Simulation summary

crystal & symmetry & case & functional & result \\
\hline
V$_2$WO$_8$ & C2 & start: r²SCAN & GW (G0W0 from r2SCAN) & computed band gap 1.95 eV \\
CoRh & Pm-3m & - & DFT-r2SCAN & largest atom-resolved magnetic moment 2.32 μB; saturation magnetization 1.49 T; modulus of the electron spin polarization P(E$_F$) 74 %; energy of the lowest non-ferromagnetic order relative to the ferromagnetic state 127 meV per magnetic atom \\